Relaxed structures from a DFT study of interstitial H at the coincidence interface of tetragonal MoSi2(110) with Ti(0001)

They can include metastable forms and reference structures, such as a clean host or a free molecule. Learned potentials proposed many of the starting structures, and made any amorphous part.

A periodic cell (HMo24Si48Ti36), relaxed in r2SCAN with the first 21 atoms held:
109
Lattice="9.0347 0 0 4.4959 7.8367 0 -0.3944 -0.2284 22.7739" pbc="T T T"
Ti 10.515 4.364 19.083
Ti 2.944 1.772 19.324
Ti 8.995 6.924 19.324
Ti 9.066 1.795 19.374
Ti 4.445 4.382 19.382
Ti 7.566 4.385 19.374
Ti 12.007 6.927 19.382
Ti 5.987 1.741 19.536
Ti 5.987 6.974 19.546
Si 1.507 1.673 21.552
Si 3.768 3.001 21.553
Si 8.192 3.019 21.574
Mo 10.505 4.358 21.635
Si 3.793 5.704 21.577
Si 8.194 5.726 21.552
Si 10.471 7.027 21.553
Mo 8.253 0.445 21.748
Mo 5.99 4.352 21.748
Mo 3.745 0.443 21.766
Si 5.981 1.738 21.974
Si 6.003 6.984 21.979
Si 9.786 3.944 1.082
Si 12.013 5.234 1.083
Si 3.039 0.036 1.238
Si 7.527 0.012 1.156
Si 5.239 1.31 1.238
Si 9.78 1.331 1.157
Mo 3.001 2.633 1.154
Mo 7.543 2.644 1.213
Si 5.251 3.94 1.156
Si 7.516 5.238 1.157
Mo 5.226 6.535 1.211
Mo 9.769 6.547 1.155
Mo 8.653 0.672 3.441
Si 1.882 1.993 3.421
Si 4.112 3.284 3.421
Si 8.643 3.283 3.446
Mo 6.383 4.592 3.441
Mo 10.898 4.589 3.42
Si 4.117 5.895 3.433
Si 8.655 5.897 3.422
Si 6.362 7.195 3.443
Si 10.885 7.19 3.421
Mo 4.139 0.675 3.45
Si 6.412 1.991 3.457
Si 3.023 0.029 5.687
Si 7.534 0.035 5.71
Si 0.728 1.327 5.709
Si 5.267 1.33 5.698
Mo 3.001 2.632 5.689
Mo 7.521 2.635 5.71
Si 5.273 3.941 5.71
Si 9.776 3.941 5.684
Si 2.972 5.233 5.675
Si 7.502 5.231 5.71
Mo 5.246 6.55 5.679
Mo 9.765 6.553 5.688
Mo 4.16 0.689 7.919
Mo 10.877 4.58 7.916
Si 4.145 5.915 7.892
Si 6.345 7.188 7.891
Mo 8.649 0.678 7.975
Si 1.866 1.986 7.972
Si 6.407 1.991 8.05
Si 4.133 3.284 7.975
Mo 6.384 4.592 7.977
Si 8.64 5.893 7.976
Si 10.893 7.212 7.974
Si 8.633 3.281 8.052
Si 2.982 0.019 9.921
Si 3.008 5.259 9.929
Mo 3.003 2.641 10.147
Mo 5.243 6.555 10.137
Mo 9.774 6.547 10.156
Si 5.203 1.285 10.327
Mo 7.519 2.642 10.274
Si 9.838 3.974 10.339
Si 7.553 -0.032 10.356
Si 0.792 1.269 10.354
Si 5.219 3.999 10.357
Si 7.483 5.33 10.364
Ti 3.015 -0.071 12.336
Ti 3.009 5.243 12.366
Ti 6.02 0.049 12.529
Ti 1.394 2.603 12.538
Ti 4.581 2.608 12.513
Ti 8.962 5.187 12.534
Ti -0.003 0.051 12.579
Ti 6.05 5.205 12.595
Ti 7.516 2.605 12.826
H 2.995 1.712 12.956
Ti 10.543 4.388 14.727
Ti 3.028 1.669 14.819
Ti 4.476 4.351 14.777
Ti 12.013 6.942 14.768
Ti 6.034 6.983 14.812
Ti 8.952 6.986 14.761
Ti 5.977 1.732 14.881
Ti 9.008 1.717 14.887
Ti 7.494 4.363 14.881
Ti 1.493 2.614 17.033
Ti 3.024 5.245 17.032
Ti 9.009 5.25 17.039
Ti 2.949 -0.046 17.112
Ti 6.014 0.03 17.132
Ti 4.539 2.623 17.144
Ti 0.044 -0.035 17.154
Ti 7.47 2.592 17.194
Ti 5.984 5.29 17.156

A slab (HMo24Si48Ti36, net moment 9 μB), relaxed in r2SCAN with the first 21 atoms held:
109
Lattice="9.0347 0 0 4.4959 7.8367 0 0 0 33.43" pbc="T T F"
Ti 10.516 4.363 13.016
Ti 2.945 1.771 13.257
Ti 9.066 1.794 13.306
Ti 4.446 4.381 13.315
Ti 7.566 4.384 13.306
Ti 8.995 6.923 13.257
Ti 12.007 6.926 13.315
Ti 5.987 1.74 13.469
Ti 5.987 6.973 13.479
Si 1.507 1.672 15.484
Si 3.769 3 15.485
Si 8.193 3.018 15.507
Si 3.794 5.703 15.51
Si 8.194 5.725 15.484
Si 10.472 7.026 15.485
Mo 10.506 4.357 15.568
Mo 3.746 0.442 15.699
Mo 8.253 0.444 15.681
Mo 5.991 4.351 15.681
Si 5.982 1.737 15.907
Si 6.004 6.983 15.912
H 2.993 1.746 5.468
Ti 2.997 0.095 6.532
Ti 1.577 2.572 6.548
Ti 4.436 2.571 6.513
Ti 7.511 2.672 6.538
Ti 8.959 5.205 6.526
Ti 12.028 5.293 6.544
Ti 13.491 7.82 6.539
Ti 6.048 5.218 6.557
Ti 10.562 7.83 6.565
Ti 10.507 4.379 8.638
Ti 8.988 1.737 8.665
Ti 5.998 1.771 8.696
Ti 4.498 4.329 8.66
Ti 7.497 4.344 8.745
Ti 5.987 6.981 8.701
Ti 8.996 6.971 8.656
Ti 3.042 1.738 8.794
Ti 12.034 6.991 8.754
Ti 10.48 2.612 10.973
Ti 3.033 5.216 10.993
Ti 9.01 5.268 10.98
Ti 0.07 0.01 11.1
Ti 5.98 0.063 11.08
Ti 4.58 2.648 11.09
Ti 7.492 2.565 11.104
Ti 5.969 5.303 11.093
Ti 7.45 7.772 11.075
Si 9.394 3.714 17.791
Si 11.621 5.004 17.791
Si 4.845 1.078 17.946
Si 9.387 1.099 17.863
Mo 2.608 2.402 17.863
Mo 7.15 2.413 17.922
Si 4.858 3.709 17.863
Si 7.123 5.008 17.863
Mo 4.833 6.305 17.922
Mo 9.376 6.316 17.865
Si 7.14 7.64 17.948
Si 11.629 7.617 17.862
Si 1.49 1.76 20.13
Si 3.72 3.052 20.129
Mo 10.509 4.359 20.135
Si 8.262 5.666 20.13
Si 10.493 6.957 20.129
Mo 3.744 0.441 20.165
Mo 8.261 0.44 20.151
Si 6.014 1.756 20.161
Si 8.255 3.054 20.151
Mo 5.991 4.359 20.151
Si 3.727 5.664 20.152
Si 5.968 6.962 20.161
Si 4.865 1.091 22.416
Si 9.381 1.09 22.405
Mo 2.609 2.4 22.405
Mo 7.129 2.401 22.41
Si 4.87 3.711 22.405
Si 9.393 3.713 22.402
Si 7.112 5.007 22.405
Si 11.624 5.005 22.402
Mo 4.854 6.317 22.41
Mo 9.374 6.318 22.405
Si 7.117 7.627 22.416
Si 11.636 7.628 22.405
Mo 3.743 0.441 24.655
Mo 8.261 0.441 24.653
Si 1.497 1.757 24.689
Si 6.016 1.757 24.692
Si 3.72 3.044 24.689
Si 8.238 3.044 24.691
Mo 5.991 4.359 24.653
Mo 10.509 4.359 24.653
Si 3.744 5.674 24.691
Si 8.263 5.674 24.689
Si 5.966 6.961 24.692
Si 10.485 6.961 24.689
Mo 2.608 2.4 26.846
Mo 7.127 2.4 26.847
Mo 4.856 6.318 26.847
Mo 9.374 6.318 26.846
Si 4.843 1.078 26.925
Si 9.36 1.078 26.923
Si 4.892 3.722 26.923
Si 9.409 3.723 26.924
Si 7.091 4.996 26.923
Si 11.608 4.996 26.924
Si 7.139 7.641 26.925
Si 11.657 7.641 26.923

A slab (Mo24Si48Ti36, net moment 10 μB), relaxed in r2SCAN with the first 21 atoms held:
108
Lattice="9.0347 0 0 4.4959 7.8367 0 0 0 33.43" pbc="T T F"
Ti 10.516 4.363 13.016
Ti 2.945 1.771 13.257
Ti 9.066 1.794 13.306
Ti 4.446 4.381 13.315
Ti 7.566 4.384 13.306
Ti 8.995 6.923 13.257
Ti 12.007 6.926 13.315
Ti 5.987 1.74 13.469
Ti 5.987 6.973 13.479
Si 1.507 1.672 15.484
Si 3.769 3 15.485
Si 8.193 3.018 15.507
Si 3.794 5.703 15.51
Si 8.194 5.725 15.484
Si 10.472 7.026 15.485
Mo 10.506 4.357 15.568
Mo 3.746 0.442 15.699
Mo 8.253 0.444 15.681
Mo 5.991 4.351 15.681
Si 5.982 1.737 15.907
Si 6.004 6.983 15.912
Ti 3 0.01 6.531
Ti 9.026 0.012 6.529
Ti 4.503 2.624 6.52
Ti 7.512 2.623 6.528
Ti 9.001 5.24 6.528
Ti 12.032 5.242 6.527
Ti 6.013 0.015 6.56
Ti 10.524 2.612 6.571
Ti 5.999 5.238 6.562
Ti 3.037 1.733 8.692
Ti 8.972 1.729 8.699
Ti 6.001 1.774 8.712
Ti 4.485 4.337 8.692
Ti 7.502 4.338 8.695
Ti 10.515 4.39 8.662
Ti 5.982 6.994 8.717
Ti 8.985 6.98 8.689
Ti 12.029 6.981 8.692
Ti 10.521 2.594 10.971
Ti 8.982 5.246 10.984
Ti 3.026 5.259 11
Ti 6.024 0.05 11.08
Ti 4.541 2.613 11.088
Ti 7.479 2.606 11.106
Ti 6.002 5.293 11.092
Ti 4.536 7.822 11.1
Ti 7.439 7.814 11.077
Si 9.394 3.713 17.791
Si 11.621 5.003 17.791
Si 4.844 1.078 17.946
Si 9.387 1.1 17.863
Mo 2.608 2.402 17.864
Mo 7.149 2.413 17.922
Si 4.858 3.71 17.862
Si 7.123 5.008 17.863
Mo 4.833 6.305 17.922
Mo 9.376 6.316 17.864
Si 7.14 7.64 17.948
Si 11.629 7.617 17.863
Si 1.489 1.76 20.13
Si 3.72 3.052 20.129
Mo 10.508 4.359 20.135
Si 8.262 5.665 20.13
Si 10.493 6.957 20.129
Mo 3.743 0.441 20.165
Mo 8.261 0.44 20.151
Si 6.014 1.756 20.161
Si 8.255 3.054 20.151
Mo 5.991 4.359 20.151
Si 3.727 5.663 20.152
Si 5.968 6.962 20.161
Si 4.865 1.09 22.416
Si 9.38 1.09 22.405
Mo 2.609 2.399 22.405
Mo 7.128 2.401 22.41
Si 4.87 3.71 22.405
Si 9.392 3.712 22.402
Si 7.112 5.007 22.405
Si 11.624 5.005 22.402
Mo 4.854 6.316 22.41
Mo 9.373 6.318 22.405
Si 7.117 7.627 22.416
Si 11.636 7.627 22.405
Mo 3.743 0.44 24.655
Mo 8.26 0.44 24.653
Si 1.497 1.756 24.689
Si 6.016 1.757 24.692
Si 3.719 3.043 24.689
Si 8.238 3.044 24.691
Mo 5.991 4.359 24.653
Mo 10.508 4.359 24.653
Si 3.744 5.673 24.691
Si 8.263 5.674 24.689
Si 5.966 6.961 24.692
Si 10.485 6.961 24.689
Mo 2.608 2.4 26.846
Mo 7.126 2.4 26.847
Mo 4.856 6.318 26.847
Mo 9.374 6.318 26.846
Si 4.843 1.077 26.925
Si 9.36 1.077 26.923
Si 4.891 3.722 26.923
Si 9.409 3.722 26.924
Si 7.091 4.996 26.923
Si 11.608 4.995 26.924
Si 7.139 7.64 26.925
Si 11.657 7.64 26.923
